PBE predicts that rhombohedral GeSb2Sn (R3m, no. 160) (remark: doubtful) has a density of states within about 0.4 eV of the Fermi energy of 0.393 states/eV per atom. r2SCAN gives Co_Nb (q = 0) in cubic Co4NbTi (F-43m, no. 216) (calculated in a cell of 24 atoms) a density of states within about 0.4 eV of the Fermi energy of 1.079 states/eV per atom, a spin polarisation near the Fermi level of -23.31 % and a maximum spin magnetic moment on a single atom of 1.784 Bohr magnetons. AM05 gives rhombohedral CNTaTi (R3m, no. 160) a density of states within about 0.4 eV of the Fermi energy of 0.325 states/eV per atom. r2SCAN predicts that ScNi2Si2 (I4/mmm) has a density of states within about 0.4 eV of the Fermi energy of 0.610 states/eV per atom. r²SCAN+rVV10 predicts that Si_Ni (q = 0) (next to 2 Co, 4 Ge, 2 Ni and 2 Si) in monoclinic CoGe3Ni3Si (Pm, no. 6) (calculated in a cell of 32 atoms) has a density of states within about 0.4 eV of the Fermi energy of 0.348 states/eV per atom. r²SCAN+rVV10 gives B2 AlRu a density of states within about 0.4 eV of the Fermi energy of 0.703 states/eV per atom. PBE predicts that Mn_Hf in monoclinic HfSi2Ti (P21/m, no. 11) (site fraction 1/8) has a density of states within about 0.4 eV of the Fermi energy of 0.423 states/eV per atom, a spin polarisation near the Fermi level of 8.24 %, a net spin magnetisation per cell of 2.836 Bohr magnetons and a maximum spin magnetic moment on a single atom of 2.791 Bohr magnetons. r2SCAN predicts that a neutral C vacancy (next to 4 Ta and 2 W) in TaWC2 (Pmm2) (32-atom cell) has a density of states within about 0.4 eV of the Fermi energy of 0.474 states/eV per atom. LDA gives hexagonal Au2Ba (P6/mmm, no. 191) a density of states within about 0.4 eV of the Fermi energy of 0.335 states/eV per atom. LDA gives B substituting for C in Ti3C2Ge (P63/mmc) (8.33% B) a density of states within about 0.4 eV of the Fermi energy of 0.299 states/eV per atom. vdW-DF-C09 predicts that monoclinic GeSi2Sn5 (Cm, no. 8) has a density of states within about 0.4 eV of the Fermi energy of 0.070 states/eV per atom and a Ge3Si–Sn3Si mixing energy (R3m endmembers as reference) of 4.970 meV atom⁻¹. PBE predicts that V_Te (q = 0) (site 1 of 3) in a sheet of PtSeTe (calculated in a cell of 36 atoms) has a density of states within about 0.4 eV of the Fermi energy of 0.295 states/eV per atom. PBE gives LiBC5 (Amm2) a density of states within about 0.4 eV of the Fermi energy of 0.024 states/eV per atom. LDA predicts that Nb_Hf (q = 0) in orthorhombic HfN2Nb (Pmma, no. 51) (calculated in a cell of 32 atoms) has a density of states within about 0.4 eV of the Fermi energy of 0.382 states/eV per atom. PBE gives orthorhombic Mo2ReS8Ti (Pmm2, no. 25) a density of states within about 0.4 eV of the Fermi energy of 0.440 states/eV per atom. LDA predicts that Al_i (q = 0) in trigonal AlCo2Pb2 (P-3m1, no. 164) (calculated in a cell of 30 atoms) has a density of states within about 0.4 eV of the Fermi energy of 0.820 states/eV per atom.